Compound & Space group & System & Functional & Mean distance from the doped site to its 4 nearest neighbours [Å] & Change in volume per atom [%] \\
\hline
GaVC2 & R3m & Ti substituting for V, 1 in 7 & PBEsol & 2.041 & 0.950 \\
HfNbO4 & P-4m2 & La substituting for Hf, 1 in 4 & PBEsol & 2.454 & 9.594 \\